Calculated properties

## UWN₄ [P4/mmm]
DFT-PBEsol results
volume: 10.7 Å³/atom

## Mg₆Sn₅Bi [C2/m], Ge-on-Sn substitution (site 3 of 3), 1 out of 10
optB86b-vdW results
density of states within about 0.4 eV of the Fermi level: 0.416 states/eV per atom

## Ga₂Al₃O₈ [C2/m], (100) surface, slab thickness = 9.0 Å
DFT-HSE06 results
computed band gap: 0.00 eV

## Ti₆Rh₇Al₁₆ [Fm-3m], neutral interstitial Mg atom, supercell size: 29 atoms
rev-vdW-DF2 results
density of states within about 0.4 eV of the Fermi level: 0.521 states/eV per atom

## Hf2TiSiO8 [Cmm2], neutral O vacancy (site 2 of 4), 24-atom cell, from the pure elements
DFT-PBEsol results
defect formation energy: 6.04 eV

## Ni₃InBi [P-6m2]
PET-OMat-S (machine-learned potential) results
volume: 16.7 Å³/atom

## cupric oxide [P4₂/mmc]
LAK results
density of states within about 0.4 eV of the Fermi level: 0.575 states/eV per atom

## wurtzite ZnTe [P63mc], Fe substituting for Zn, 12.5% Fe
BLYP results
net spin moment of the cell: 4 μB
largest spin moment on one atom: 3.412 μB

## Sr2IrO3 [Immm], (100) surface, 5.5 Å film
DFT-HSE06 results
computed band gap: 0.00 eV

## NbW₃S₅Te₃ [P3m1], neutral vacancy on the Te sublattice (site 3 of 3), supercell size: 36 atoms
rVV10 results
density of states within about 0.4 eV of the Fermi level: 0.214 states/eV per atom

## WNi9Sn2 [P4/mmm], Zn substituting for Sn, 1 in 8
HSE03 results
density of states within about 0.4 eV of the Fermi level: 0.552 states/eV per atom

## V₆AlGe [Pm-3], As-on-Ge substitution, 1 out of 4
MACE-MPA-0 (machine-learned potential) results
substitution energy: -0.24 eV

## Pb₄MgTe₂SSe₂ [I4mm]
DFT-HSE06 results
energy of mixing from Pb4MgS3Se2 and Pb4MgTe3Se2 in the I4mm structure: 33.25 meV/atom

## Ge₂SnCl₈ [C2/m]
vdW-DF-cx results
remark: doubtful
mean electron mass: 1.01 m_e

## TaVW₄Mo₂ [P-4m2], neutral Ta on the vanadium site, supercell size: 32 atoms
DFT-r2SCAN results
density of states within about 0.4 eV of the Fermi level: 0.425 states/eV per atom

## Ca5RhPd4 [P4/mmm], (110) surface, 9.9 Å film
r2SCAN+rVV10 results
density of states within about 0.2 eV of the Fermi level: 0.369 states/eV per atom

## LiCa₂NTe [P4/mmm], Co-on-Li substitution, 1 out of 6
AM05 results
remark: doubtful: it includes the strain energy of another functional's geometry
substitution energy: 1.88 eV

## In₃Al₂N₃As₂ [Cm], neutral vacancy on the In sublattice (site 2 of 3), supercell size: 30 atoms
GAM results
density of states within about 0.4 eV of the Fermi level: 0.296 states/eV per atom

## 1T-platinum ditelluride, Sn-on-Te substitution, 1 out of 18
DFT-r2SCAN results
lattice constant a: 4.052 Å
lattice constant c: 5.396 Å
mean distance from the doped site to its 3 nearest neighbours: 2.747 Å
change in volume per atom: -2.200 %

## Ba2IrPtGe [P4/nmm]
HSEsol results
density of states within about 0.4 eV of the Fermi level: 0.315 states/eV per atom

## Y₃NiAl₃Ge₂ [P31m], Si-on-Ge substitution, 1 out of 6
r2SCAN+SOC results
substitution energy: 0.20 eV

## La4GaSb [C2/c], neutral Ga vacancy, 24-atom cell
r2SCAN+D4 results
density of states within about 0.4 eV of the Fermi level: 1.080 states/eV per atom

## Rh2Sn3 [P63/mmc], (11-20) surface, 4.2 Å film
DFT-HSE06 results
remark: doubtful: it includes the strain energy of another functional's geometry
surface energy: 1.14 J/m2

## Mg2Ge [P31m], Li substituting for Mg (4-fold site), 1 in 18
PET-OMat-S (machine-learned potential) results
substitution energy: -0.39 eV